crystal, space group, case, functional, remark, surface energy σ [J/m²]
CuZrSi2(100) surface, P4/nmm, 3.7 Å thick layer, RPBE, doubtful: it includes the strain energy of another functional's geometry, 1.52